Calculated properties

hybrid DFT (HSE06) predicts that a neutral magnesium-on-gold antisite (site 3 of 3) in Ba2MgAu4Ge3 (P-4m2) (30-atom supercell, referenced to the pure elements) (remark: doubtful: it includes the strain energy of another functional's geometry) has a formation energy of 1.26 eV.

DFT-PBEsol predicts that a Co3Ni2(10-11) slab (R-3m) (6.3-Å-thick slab) has a work function φ of 4.76 eV.

vdW-DF-C09 predicts that Cd2Zn4S2Te3Se (Cm) has an E_form of -0.48 eV per atom.

hybrid DFT (HSE06) predicts that the (100) surface of Fe5Rh (C2/m) (8.6 Å film) has a work function φ of 3.72 eV.

r2SCAN+SOC predicts that a GaAl2B2N5(010) slab (Imm2) (21.4-Å-thick slab) has a valence band maximum below the vacuum level of 4.26 eV.

MS1 gives ordered Zr0.6Ti0.4S2 (C2/m) (remark: doubtful) an electron effective mass m* of 0.93 mₑ.

DFT (r2SCAN) gives In2Ga5Sb7 (P1) a calculated energy gap between occupied and unoccupied states of 0.194 eV.

DFT-PBEsol gives a Zr2N2O(100) slab (I4/mmm) (6.0-Å-thick slab) a calculated minimum direct energy gap of 2.519 eV.

DFT (r2SCAN) predicts that a PtAg8(001) slab (I4/mmm) (6.0-Å-thick slab) (remark: doubtful) has a density of electronic states g(E) within roughly 0.2 eV on either side of the Fermi level of 0.341 states/eV per atom.

OFR2 predicts that germanium at the aluminum position in SrTiPt2Al (I-4m2) (sublattice concentration 1/5) (remark: doubtful: it includes the strain energy of another functional's geometry) has an energy of substitution of 0.43 eV.

r2SCAN+rVV10 predicts that Pb4SnS5 (I4/m) (remark: doubtful: the gap is so narrow that the bands may be inverted) has an electron effective mass m* of 0.13 mₑ.

DFT (r2SCAN) gives bismuth at the tin position (next to 4 S and 2 Te) in a sheet of ordered SnS1.5Te0.5 (sublattice concentration 1/12) a work function φ of 6.09 eV.

DFT-PBEsol gives Fe substituting for Ru in Ru2CoNi2Al5 (P4/mmm) (1 in 8) (remark: doubtful) an energy of substitution of 0.65 eV.

DFT-PBEsol gives a neutral zirconium vacancy (next to 12 Co and 4 Zr) in Zr3NbCo8 (Cm) (36-atom supercell, referenced to the pure elements) a formation energy of 1.83 eV.

HSE12s predicts that a BaMgZn2Ga2(11-20) slab (P-3m1) (6.6-Å-thick slab) has a density of electronic states g(E) within roughly 0.2 eV on either side of the Fermi level of 0.289 states/eV per atom.

DFT-PBEsol predicts that a neutral lanthanum vacancy (next to 2 C and 4 Se) in La4CSe3 (P2/c) (32-atom supercell, referenced to the pure elements) has a formation energy of 3.31 eV.

evGW0@r2SCAN predicts that Na2HgSe2 (I4/mmm) has a calculated maximum gap around the Fermi energy of 2.786 eV and a calculated energy gap between occupied and unoccupied states of 2.786 eV.

GAM gives a sheet of H3CdSI3 (P1) (1 layer) (remark: doubtful) a valence band maximum below the vacuum level of 5.74 eV.

DFT-PBEsol predicts that a BaSr8Ca4(100) slab (I4/m) (14.8-Å-thick slab) has a surface energy per unit area of 0.47 J/m².

DFT-PBEsol predicts that the (10-10) surface of ScZr2N3 (P-3m1) (11.1 Å film) has a density of electronic states g(E) within roughly 0.2 eV on either side of the Fermi level of 0.404 states/eV per atom.

hybrid DFT (HSE06) predicts that a Rb2P2MnS6(010) slab (P2_1/c) (12.2-Å-thick slab) has a surface energy per unit area of 0.12 J/m².

HSE12 predicts that Y2Au2Hg3 (C2/m) has a calculated E_g of 0.00 eV.

In the lab, Ge0.3Si0.7 (alloy, amorphous) shows an optical gap of 1.5 eV (film, hydrogenated amorphous alloy). GFN1-xTB (tight binding) gives carbon at the germanium position (next to 4 Ge) in ordered Ge0.3Si0.7 (I-4m2) (sublattice concentration 1/9) a calculated maximum gap around the Fermi energy of 0.465 eV and a calculated energy gap between occupied and unoccupied states of 0.465 eV.

hybrid DFT (HSE06) gives a Ti2Bi(100) slab (I4/mmm) (8.1-Å-thick slab) (remark: doubtful: it includes the strain energy of another functional's geometry) a surface energy per unit area of 1.37 J/m².

DFT (r2SCAN) predicts that a NbWB(100) slab (Cmcm) (6.5-Å-thick slab) has a surface energy per unit area of 4.07 J/m².

hybrid DFT (HSE06) predicts that ScAlGe (P4/nmm) (remark: doubtful: it includes the strain energy of another functional's geometry) has an E_form of -0.55 eV per atom.

DFT (r2SCAN) predicts that an YNiAl4Ge2(11-20) slab (R-3m) (10.2-Å-thick slab) has a density of electronic states g(E) within roughly 0.2 eV on either side of the Fermi level of 0.257 states/eV per atom.

DFT (r2SCAN) gives a neutral He interstitial in ScNiF5 (C2/c) (28-atom cell, from the pure elements) (remark: not the ground state) a formation energy of 0.40 eV.

hybrid DFT (HSE06) gives Ir2P3N (P2_1) an avg. NN distance (N) of 1.715 angstrom and an avg. NN distance (P) of 1.981 angstrom.

DFT (r2SCAN) gives a film with its surfaces parallel to the (101) planes of BaCo2N2 (around 8 Å in thickness, indices relative to the ordered structure's axes, outermost Co exchanged for Zn) (remark: doubtful) a work function φ of 3.15 eV.

PBEsol+DMFT predicts that nickel at the iron position (4-fold site) in Fe3B2 (P4/mbm) (sublattice concentration 1/24) has a largest lasting magnetic moment of any d shell in the paramagnetic regime of 1.450 μ_B and a maximum instantaneous local moment of a d shell of 2.176 μ_B.

DFT-PBEsol predicts that Fe2Co4Si3Ge (Pmm2) has a mean Si–neighbor distance (6 nearest neighbors) of 2.372 angstrom.